Computed values

- TaNbGa (Fmm2): WC (remark: doubtful: it includes the strain energy of another functional's geometry) enthalpy of mixing ΔH_mix from the I4/mmm end members Nb2Ga and Ta2Ga -0.381 meV/atom